Computed values

DFT (PBEsol) gives Al4 Co1 Ni1 Rh2 [P4mm] a net spin moment of 0.04 Bohr magnetons per atom.

revTPSS gives C5 Si2 Ti2 V1 [P3m1] (same cell size and shape as NbTi₂Si₂C₅) a net spin moment of 0.07 Bohr magnetons per atom.

DFT (r2SCAN) predicts that CrPt2Cd [P4/mmm] (-2.4% uniaxial strain along [110]) has a net spin moment of 0.00 Bohr magnetons per atom.

AM05 gives TiMnFePt [Pmmm] a net spin moment of 1.11 Bohr magnetons per atom.

DFT (r2SCAN) gives Na1 O2 Sm1 [R3̄m] (same cell size and shape as SmCuO₂) a net spin moment of 1.25 Bohr magnetons per atom.

DFT (PBEsol) gives Ca1 Mn1 Ru1 Si2 [I4̄m2] (up-up-down magnetic order) a net spin moment of 0.16 Bohr magnetons per atom.

DFT (PBEsol) predicts that MnFe3Co3Pt [Pmm2] has a net spin moment of 1.94 Bohr magnetons per atom.

DFT-LDA gives Cr2 Hf1 N2 V1 [Amm2] a net spin moment of 0.08 Bohr magnetons per atom.